formula	symmetry	system	functional	calculated band gap [eV]
Cu$_2$MoSe$_4$	#121	atomically thin sheet, thickness 1 layer	DFT (LDA)	0.91
ScMnGe(001) surface	#129	13.4-Å-thick slab	HSE03	0.00
BaNiGa$_3$(100) surface	#107	4.4-Å-thick slab	DFT-HSE06	0.00
Cs2PtCl2Br2	Pmm2	-	DFT-PBEsol	1.88
SrCuCrAs2	I-4m2	-	DFT-HSE06	0.00
BaSrAu$_4$	-	thin film exposing the (100) face, t$_{film}$ ≈ 7 Å, surface ∥ parent {11-20}_hex, Ag replacing the outermost Au	DFT-PBEsol	0.00
MoRh$_2$Cu	#139	-	DFT-HSE06	0.00
Ca$_3$IrIn$_3$Ge$_2$	#189	-	DFT-HSE06	0.00
BaCa$_4$Se$_5$	#12	-	M08-SO	4.68
FrNa$_2$Li$_2$CuP$_2$	#12	-	DFT-HSE06	1.58
Cu$_2$HfS$_3$	#11	-	B1WC	1.45
Co$_3$Si$_2$(0001) surface	#164	9.3-Å-thick slab	DFT-HSE06	0.00